PET-MAD-S 1.6 (machine-learned potential) predicts that In3GaAsSb3 [Pm] has a modulus of rigidity (Hill average) of 23.64 GPa, a Hill-averaged Young's modulus of 60.66 GPa, a Hill-averaged Poisson ratio of 0.283, a Vickers hardness H_V from an empirical formula of 3.570 GPa, a polycrystalline longitudinal sound velocity of 3.732 km/s and an isotropic aggregate V_S of 2.054 km/s.

SevenNet-0 (machine-learned potential) predicts that Sr6CTeCl6 [P4/mmm] has a modulus of rigidity (Hill average) of 17.96 GPa, a Hill-averaged Young's modulus of 46.46 GPa, an elastic stiffness coefficient c11 of 83.48 GPa, an elastic stiffness coefficient c12 of 12.82 GPa, an elastic stiffness coefficient c13 of 13.96 GPa and an elastic stiffness coefficient c33 of 88.99 GPa.

MACE-MPA-0 (machine-learned potential) predicts that Ni3In2Bi [P63/mmc] has a modulus of rigidity (Hill average) of 40.19 GPa, a Hill-averaged Young's modulus of 105.0 GPa, a maximum zone-centre phonon frequency ω_max of the modelled cell of 216.5 cm^-1, an energy per atom referenced to the P-6m2 atomic arrangement of 7.366 meV per atom, a Hill-averaged Poisson ratio of 0.306 and a polycrystalline longitudinal sound velocity of 3.934 km/s.

SevenNet-0 (machine-learned potential) gives FeNiHf2O6 [R3] a modulus of rigidity (Hill average) of 28.70 GPa, a Hill-averaged Young's modulus of 79.97 GPa, an elastic stiffness coefficient c11 of 206.9 GPa, an elastic stiffness coefficient c12 of 125.3 GPa, an elastic stiffness coefficient c13 of 83.83 GPa and an elastic stiffness coefficient c33 of 153.2 GPa.

PET-MAD-S 1.6 (machine-learned potential) gives Nb4CN3 [Cmmm] a modulus of rigidity (Hill average) of 117.9 GPa, a Hill-averaged Young's modulus of 307.3 GPa, a Hill-averaged Poisson ratio of 0.303, a polycrystalline longitudinal sound velocity of 7.210 km/s, an isotropic aggregate V_S of 3.829 km/s and a θ_D from elastic constants of 573.0 K.

PET-OMat-S (machine-learned potential) predicts that CsCoS2 [Immm] (remark: doubtful: it relaxed to a cell whose proportions differ from the given one's by over 8%) has a modulus of rigidity (Hill average) of 8.11 GPa, a Hill-averaged Young's modulus of 21.10 GPa, a Hill-averaged Poisson ratio of 0.301, a polycrystalline longitudinal sound velocity of 2.780 km/s, an isotropic aggregate V_S of 1.482 km/s and a θ_D from elastic constants of 160.8 K.

r2SCAN+D3(BJ) gives Sr2TeCl2 [R-3m] (on the lattice of Sr2TeBr2) a modulus of rigidity (Hill average) of 5.44 GPa, a Hill-averaged Young's modulus of 12.44 GPa, an elastic stiffness coefficient c11 of 41.15 GPa, an elastic stiffness coefficient c12 of 8.11 GPa and an elastic stiffness coefficient c13 of -0.71 GPa.

PET-OMat-S (machine-learned potential) predicts that V4PbC2As [P-6m2] (on the lattice of V4GaC2As) has a modulus of rigidity (Hill average) of 116.0 GPa, a Hill-averaged Young's modulus of 299.0 GPa, an elastic stiffness coefficient c11 of 383.1 GPa, an elastic stiffness coefficient c12 of 160.6 GPa, an elastic stiffness coefficient c13 of 165.7 GPa and an elastic stiffness coefficient c33 of 373.8 GPa.

MACE-MPA-0 (machine-learned potential) gives HfNb3Co8Al4 [Pm-3m] a modulus of rigidity (Hill average) of 74.74 GPa, a Hill-averaged Young's modulus of 199.9 GPa, an elastic stiffness coefficient c11 of 255.7 GPa, an elastic stiffness coefficient c12 of 179.1 GPa, an elastic stiffness coefficient c44 of 116.6 GPa and a Hill-averaged Poisson ratio of 0.337.

PET-OMat-S (machine-learned potential) gives Be2GeSiAs4 [I-4] a modulus of rigidity (Hill average) of 52.50 GPa, a Hill-averaged Young's modulus of 126.6 GPa, an elastic stiffness coefficient c11 of 121.5 GPa, an elastic stiffness coefficient c12 of 46.99 GPa, an elastic stiffness coefficient c13 of 45.89 GPa and an elastic stiffness coefficient c33 of 125.2 GPa.

SevenNet-0 (machine-learned potential) gives CdZn4O5 [I4/mmm] a modulus of rigidity (Hill average) of 45.17 GPa, a Hill-averaged Young's modulus of 124.3 GPa, an elastic stiffness coefficient c11 of 236.1 GPa, an elastic stiffness coefficient c12 of 116.1 GPa, an elastic stiffness coefficient c13 of 145.6 GPa and an elastic stiffness coefficient c33 of 220.8 GPa.

PBEsol gives Ag2HgSnSTe3 [Cc] a modulus of rigidity (Hill average) of 13.50 GPa, a Hill-averaged Young's modulus of 36.93 GPa, a Hill-averaged Poisson ratio of 0.368, a polycrystalline longitudinal sound velocity of 3.155 km/s, an isotropic aggregate V_S of 1.442 km/s and a θ_D from elastic constants of 155.1 K.

PET-OMat-S (machine-learned potential) predicts that Cs2Cu2HfSe4 [C222] has a modulus of rigidity (Hill average) of 17.49 GPa, a Hill-averaged Young's modulus of 43.15 GPa, a Hill-averaged Poisson ratio of 0.234, a polycrystalline longitudinal sound velocity of 3.004 km/s, an isotropic aggregate V_S of 1.771 km/s and a θ_D from elastic constants of 189.4 K.

PBEsol gives Ca2ZnGe [Fm-3m] a modulus of rigidity (Hill average) of 33.06 GPa, a Hill-averaged Young's modulus of 79.20 GPa, an elastic stiffness coefficient c11 of 76.77 GPa, an elastic stiffness coefficient c12 of 27.14 GPa, an elastic stiffness coefficient c44 of 40.06 GPa and a Hill-averaged Poisson ratio of 0.198.

SevenNet-0 (machine-learned potential) predicts that CaCuAuSn2 [P-1] has a modulus of rigidity (Hill average) of 9.50 GPa, a Hill-averaged Young's modulus of 26.99 GPa, a maximum zone-centre phonon frequency ω_max of the modelled cell of 196.4 cm^-1, an energy per atom referenced to the P2/c atomic arrangement of -3.183 meV per atom, a Hill-averaged Poisson ratio of 0.420 and a polycrystalline longitudinal sound velocity of 2.994 km/s.

PET-OMat-S (machine-learned potential) gives Pd3InSn2 [P-6m2] a modulus of rigidity (Hill average) of 37.18 GPa, a Hill-averaged Young's modulus of 99.08 GPa, an elastic stiffness coefficient c11 of 151.9 GPa, an elastic stiffness coefficient c12 of 82.43 GPa, an elastic stiffness coefficient c13 of 59.35 GPa and an elastic stiffness coefficient c33 of 179.9 GPa.